Calculated properties

Al₃Sc(111) on top of BeO(11−20) / r2SCAN+rVV10 (remark: this method failed a lab check: a work of adhesion's change between two substrates) / work of separation 0.440 J/m^2 / min(W_sep, 2γ_metal) 0.441 J/m^2 / equilibrium contact angle 135 °
pyrochlore La₂Zr₂O₇(110) with a cubic SrS(100) overlayer / r2SCAN+rVV10 / work of separation 0.484 J/m^2 / minimum interfacial distance 2.40 Å / dipole-induced potential shift at the interface -0.0879 eV
amorphous Al₂Ba₂O₅ on a GaN substrate / r2SCAN with hybrid band edges (remark: a learned potential made the glass; this method failed a lab check: barrier for electrons) / conduction band offset (insulator relative to the semiconductor) 1.71 eV
interface of SrₓPb₁₋ₓSnO₃ (x = 0.5) with SrSnO₃, pseudomorphic on Ba₀.₅Ca₀.₅HfO₃(001) / a dielectric-dependent hybrid with spin–orbit coupling (remark: this method failed a lab check: barrier for electrons) / CBO (second layer relative to the first layer) -0.137 eV
I4/mcm Cr5B3(001) on Pnma IrGe(001) / r2SCAN+rVV10 / work of separation 4.35 J/m^2 / minimum interfacial distance 2.08 Å / contact potential difference V_CPD 0.173 eV
cubic CsPbBr₃(100) deposited on trigonal PtS₂(0001) / r2SCAN+rVV10 with HSE06 band edges / VBO (film relative to the substrate) 1.05 eV / CBO (film relative to the substrate) 0.868 eV
trigonal CaMg₂N₂(10-11) deposited on orthorhombic Ba₂ZnBi₂(010) / r2SCAN+rVV10 with HSE06 band edges / VBO (film relative to the substrate) -1.75 eV / CBO (film relative to the substrate) 1.53 eV
La2HgO4 (space group Pnma) / DD-RSH-CAM with spin-orbit coupling / calculated bandgap energy 5.0 eV
ML PtSe₂ supported on W(110) / r2SCAN+rVV10 (remark: the sheet didn't stay whole) / rigid work of separation 2.10 J/m^2 / interlayer distance 2.33 Å / WF of the contact 4.98 eV / ΔE_vac on adding the sheet 0.0262 eV
cubic MgS(100) deposited on orthorhombic Ca₃GeO(121) / r2SCAN+rVV10 with HSE06 band edges / VBO (film relative to the substrate) -3.62 eV / CBO (film relative to the substrate) -0.399 eV
L12 Cu3Al (space group Pm-3m) / r2SCAN meta-GGA / elastic shear modulus 49 GPa / elastic modulus 132 GPa [experiment: Cu3Al (bcc, Im-3m): Young's modulus = 81.4 GPa (polycrystal, 873 K)]
interface of Hg₀.₁₂₅Zn₀.₈₁₂₅Mg₀.₀₆₂₅Te with AlₓGa₁₋ₓSb (x = 0.75), pseudomorphic on GaSb(110) / HSE06 with spin–orbit coupling (remark: this method failed a lab check: barrier for electrons) / CBO (second layer relative to the first layer) 0.150 eV